monoclinic HfO2 [P21/c, #14], gold at an interstitial site (Au_i), charge 0, spin 1/2, about C1 symmetry, nucleus: O with 3 Hf at 2.03 to 2.16 Å, 2.71 Å from the atom with the most spin; DD-PBE0 on HSE06 geometries (remark: this charge is never the stable one); isotropic part of the ¹⁷O hyperfine tensor -14.9 MHz; ¹⁷O dipolar hyperfine coupling T (A∥ = a_iso + 2T) -8.44 MHz; e²qQ/h for ¹⁷O -0.84 MHz; ∫(ρ↑ − ρ↓) dV over the atom's Voronoi cell 0.059 electrons
the reaction CCHCO* → CHC* + CO* on Rh(211); harmonic transition-state theory on r²SCAN+rVV10//rev-vdW-DF2 (remark: the same calculation in rev-vdW-DF2 missed its lab check on barriers; the slab's lower magnetic state isn't used); log10 k_f(200 °C) in s⁻¹ 9.3; log10 k_f(300 °C) in s⁻¹ 10.0; log10 k_f(400 °C) in s⁻¹ 10.5; log10 k_b (s⁻¹ per site, unit coverages) at 300 °C -1.3
gas-phase dissociation Ti(MeCp)Br3⁻ → Ti(MeCp)Br2 + Br⁻; ωB97M-V//ωB97X-D3(BJ) (remark: not checked against measurements); dissociation energy (T = 0 K) 2.03 eV
the reaction Si(CH3)(OCH(CH2N(CH3)2)(CH3))* → SiOCH(CH2N(CH3)2)(CH3)* + CH3* on Ni(111); r²SCAN+rVV10//rev-vdW-DF2 (remark: not checked against measurements); energy change of the surface reaction, each species adsorbed on its own 0.25 eV
elementary step CH3CH2OH* + * → CH3CH2O* + H* on Cu(111); rev-vdW-DF2 (remark: this method missed its lab check); activation barrier relative to the adsorbed reactant 1.12 eV; transition-state level on the energy profile, with the gas-phase reactant as zero 0.63 eV
D024 HfPd3 [P63/mmc, #194], r2SCAN structure; DFT-r2SCAN; ballistic conductance per unit area across the (0001) plane 0.259 ×10¹⁵ S/m²; ballistic conductance per unit area across the (10-10) plane 0.184 ×10¹⁵ S/m²; ballistic conductance per unit area across the (11-20) plane 0.180 ×10¹⁵ S/m²; ballistic conductance per unit area across the (10-11) plane 0.194 ×10¹⁵ S/m²
aqueous cleavage of the Zn-O bond of Zn(OH)(H2O)2-OGa(OH)2(H2O) (a cluster model of an oxide of In, Ga, Zn or Sn, such as IGZO or ITO) by acid hydrolysis with H3O⁺, 3 further explicit waters, etchant at 1 mol/L, hydrolysis; PBE0-D3(BJ)/SMD//B3LYP-D4 (remark: this method missed its lab check; the change with temperature is unreliable; the metal has fewer neighbors than in many solids, so may react far more easily than its film; the metal may hold too few waters; ωB97M-V's barriers on metals are below measured ones; forms with a further bridge, which can be much lower, were left out); base-10 logarithm of the per-bond Eyring rate in s⁻¹ at 80 °C and an etchant concentration of 1 mol L⁻¹ 10.8; base-10 logarithm of the per-bond Eyring rate in s⁻¹ at 160 °C and an etchant concentration of 1 mol L⁻¹ 11.1
InGaZnO4 [P2/m, #10], zinc-tungsten pair (Zn_Ga–W_In), Ga and Zn ordered in rows, charge +2, on the In site with 6 O at 2.15 to 2.21 Å, atom: O with 1 W at 1.84 Å, 1 Zn at 2.16 Å and 1 In at 2.30 Å, 1.8 Å from the defect; r²SCAN ΔSCF (remark: such values missed their lab check); O 1s BE shift referenced to the same crystallographic site in the pristine host 1.23 eV; O 1s XPS chemical shift vs. the mean of all oxygen sites in the defect-free crystal 1.12 eV; initial-state contribution to the O 1s core-level shift relative to the same site in the perfect crystal 1.50 eV; final-state relaxation contribution to the O 1s BE shift from the perfect-lattice value at the same site -0.27 eV
bare (001) surface of C54-TiSi2, surface Si atom (bonded to 2 Si and 4 Ti, and to Mo of the adsorbate; 0.1 Å below the adsorbate-free surface's top heavy atom; one of 2 alike) beside reacted MoF6 (split into F4Mo (on Si and Ti) and 2 × F (on Ti)), coverage 0.64 per nm²; RPBE ΔSCF on r²SCAN+rVV10 geometries (remark: its lab check passed, but had no case like this; the thin slab distorts; the surface is metastable, as it has a lower form; other products may be lower); Si 2p3/2 binding energy (referenced to the Fermi level, calibrated to one measured line) 99.21 eV; Si 2p3/2 CLS relative to the substrate component 0.13 eV
Σ9 (114)[1-10] symmetric tilt grain boundary in bcc V; PBEsol + Landauer transport (remark: the same calculation in r2SCAN missed its lab check; its magnetic state is unsure); AR 0.596 fΩ m²; average electron reflection coefficient 56.9 %; Landauer conductance per unit cross-sectional area 0.9533 ×10¹⁵ S/m²
rock-salt NbC, r2SCAN structure; DFT-r2SCAN; product of bulk resistivity and electron mean free path, ρ₀λ, for constant mean free path 7.16 ×10⁻¹⁶ Ω m²
bare W(100), one impact of a neutral 25 eV He atom, incident along the normal, on a line that passes 1.19 Å from W at the top and 1.11 Å from W 1.5 Å below the top, slab at 0 K, depths below the host's highest atom, negative above it; r²SCAN molecular dynamics (remark: one trajectory, not a mean); instantaneous slab kinetic energy (t = 12.4 fs) 0.19 eV; instantaneous slab kinetic energy (t = 13.8 fs) 0.57 eV; instantaneous slab kinetic energy (t = 20.1 fs) 1.63 eV; instantaneous slab kinetic energy (t = 26.4 fs) 1.59 eV; instantaneous slab kinetic energy (t = 30.4 fs) 1.45 eV; instantaneous slab kinetic energy (t = 36.2 fs) 1.20 eV